With TASK on r²SCAN geometries, we obtain for Sb-doped CdTe (F-43m, 4.5×10²⁰ cm⁻³, 3.12% of Te sites substituted) (periodic impurity array (q = 0), undoped r2SCAN+rVV10 latt. params., w/o SOC) (remark: the same calculation in HSE06 missed its lab check; the mass is rough, as the band is strongly mixed) an optical effective mass of the holes of 0.633 m_e and a unscreened plasma energy of 0.992 eV.
With r2SCAN meta-GGA, we obtain for BAs:Cd (F-43m, [Cd] = 1.1×10²¹ cm⁻³, 3.12% of the B sublattice) (periodically repeated neutral dopants, lattice constants fixed at the undoped r2SCAN values, no SOC) (remark: the same calculation in HSE06 missed its lab check; the mass is rough, as the band is strongly mixed) an optical effective mass of the holes of 0.389 m_e and a unscreened plasma energy of 2.01 eV.
Calculations on AlP:Mg (F-43m, [Mg] = 1.5×10²¹ cm⁻³, 6.25% of the Al sublattice) (periodically repeated neutral dopants, lattice constants fixed at the undoped r2SCAN values, no SOC) with HSE06 on r²SCAN geometries (remark: this method missed its lab check) yield an optical effective mass of the holes of 0.690 m_e and a unscreened plasma energy of 1.74 eV.